Computed values

Compound & Functional & Remark & Result \\
\hline
cubic CuCl(110) grown on rhombohedral LaAlO3(11-20) & r²SCAN+rVV10 & - & work of separation per unit area 1.07 J/m2; closest atomic contact across the interface 1.85 Å; interface dipole (ID) 0.512 eV \\
monoclinic BaBiO3(10-1)/rhombohedral RbErS2(10-14), fit 2 & r²SCAN+rVV10 with HSE06 band edges & 4f levels left out & VBM of BaBiO3 relative to RbErS2 0.143 eV; CBM of BaBiO3 relative to RbErS2 -2.43 eV \\